With DFT (r2SCAN), we obtain for a Ga atom (bonded to 4 O; 3.94 Å from the defect) at an O vacancy holding one H (charge +1; as H on metal; the missing O was bonded to 2 In and 1 Zn; nearest metals In at 2.1 Å, In at 2.1 Å, Zn at 2.3 Å, Ga at 2.9 Å and Zn at 3.1 Å) in InGaZnO4 in the amorphous state (remark: not checked against measurements; a learned potential made the glass; the structure isn't a minimum in HSE06; without the cell's charged background, about 0.2 eV higher per unit of positive charge; with the core hole its sign may differ) a Ga 1s binding energy shift without final-state effects, relative to the Ga average in the defect-free film of -0.36 eV and an initial-state Ga 1s core-level binding energy shift relative to the same atom in the defect-free structure of -0.05 eV.